Computed values

| crystal | method | result |
|---|---|---|
| slab of Pd3Ir on Pt(111) with an interlayer of iridium (strained by −1.5%) | Our DFT code (PBE) | d-band center relative to the Fermi level -2.37 eV |
| Pt3Sn/Pt(111) at +1.5% strain, 100 °C | VASP (RPBE) | d-band center relative to the Fermi level -2.04 eV; minimum exchange energy with the second layer 0.23 eV; CO–metal stretching vibration frequency in the atop geometry 493 1/cm; T_desorption 368 K; θ_CO 0.43 ML |